{"formula": "boron arsenide (BAs)", "sg": "#42", "case": "sheet, 2-layer slab", "xc": "HSE06", "remark": "doubtful: the cell's symmetry or starting geometry may have kept it from a lower structure", "electron affinity χ [eV]": 4.18}
{"formula": "Ta", "sg": "Im-3m", "case": "(111) surface, 6.6 Å film", "xc": "PBE", "density of states N(E) averaged over approximately EF ± 0.2 eV [states/eV per atom]": 1.150}
{"formula": "Pt4S2Se3Te3", "sg": "#156", "case": "Cl replacing S (site 1 of 2), doped with 16.7% chlorine", "xc": "PBE+D3(BJ)", "density of states N(E) averaged over approximately EF ± 0.4 eV [states/eV per atom]": 0.357}
{"formula": "sodium ferrite (NaFeO2)", "sg": "#92", "case": "Ni replacing Fe, substituted fraction x = 1/8", "xc": "PBEsol", "energy of substitution [eV]": 1.88}
{"formula": "rock-salt TiN", "sg": "Fm-3m", "case": "(110) surface, 7.4 Å film", "xc": "rev-vdW-DF2", "remark": "doubtful: it includes the strain energy of another functional's geometry", "surface energy [J m⁻²]": 3.12}
{"formula": "stumpflite (PtSb)", "case": "Au replacing Pt, substituted fraction x = 1/16", "xc": "PBE", "density of states N(E) averaged over approximately EF ± 0.4 eV [states/eV per atom]": 0.490}
{"formula": "Al3GaTe2Se2", "sg": "#156", "xc": "LDA", "directionally averaged hole effective mass (harmonic mean) [m_e]": 0.267, "mixing energy relative to Ga2TeSe and Al2TeSe in the P-6m2 structure [meV per atom]": -16.93}
{"formula": "Na2CuInP2", "sg": "#115", "xc": "LDA", "remark": "doubtful: it includes the strain energy of another functional's geometry", "ΔHf [eV per atom]": -0.26}